Simulation summary

## NiCu$_7$ [Fm-3m]
r2SCAN meta-GGA results
net magnetic moment: 0.00 μB/atom

## BaBi$_2$Nb$_2$O$_9$ [Cmc2$_1$]
HSEsol results
remark: without LO-TO splitting
highest zone-center phonon frequency: 915 cm-1

## SbSe$_2$ [Cmc2$_1$]
r²SCAN+rVV10 results
volume: 26.7 Å³/atom

## Sr2HoSbO6 [P21/c]
r2SCAN meta-GGA results
density: 6.64 g/cm³
energy above competing phases: -77 meV/atom
lab value: Sr2HoSbO6 (tetragonal): density = 6.69 g/cm³

## Ti$_3$C$_2$N [P-3m1]
r2SCAN meta-GGA results
net magnetic moment: 0.00 μB/atom

## Cs$_2$P$_2$S$_6$ [Immm]
r²SCAN+rVV10 results
calculated band gap: 2.13 eV

## Ag$_2$GeSeS$_2$ [Cc]
r2SCAN meta-GGA results
shear modulus: 14 GPa
Young's modulus: 38 GPa

## IrCu$_3$ [Pnma]
r2SCAN meta-GGA results
formation energy: 0.03 eV/atom

## ordered AgInTe$_{1.5}$S$_{0.5}$ [C2]
r²SCAN+rVV10 results
volume: 30.8 Å³/atom

## Sc3Cu4Ge4 [Immm]
r2SCAN meta-GGA results
phonon-limited resistivity at 300 K: 19.8 μΩ cm

## Sc$_3$Sn$_7$ [Cmmm]
r²SCAN, for the best-conducting or the mean polarisation results
energy of the lowest plasmon for the best-conducting or the mean polarisation: 14.23 eV

## BiP$_5$ [P2$_1$/m]
r2SCAN meta-GGA results
net magnetic moment: 0.00 μB/atom

## Ga$_2$MoO$_6$ [P4$_2$/mnm]
HSE06 hybrid DFT results
calculated least direct gap: 2.10 eV
calculated band gap with spin-orbit coupling: 2.10 eV
density: 5.95 g/cm³
energy above competing phases: 123 meV/atom

## ScHf3N [Pmn21]
r2SCAN meta-GGA results
shear modulus: 69 GPa
Young's modulus: 173 GPa

## MgAgAs-type YAuPb
r2SCAN meta-GGA results
density: 10.43 g/cm³
energy above competing phases: -97 meV/atom
cohesive energy: 4.28 eV/atom
states at Fermi level: 0.03 per eV per atom

## rock-salt SnAs [Fm-3m]
r2SCAN meta-GGA results
density: 6.76 g/cm³
energy above competing phases: 29 meV/atom
states at Fermi level: 0.31 per eV per atom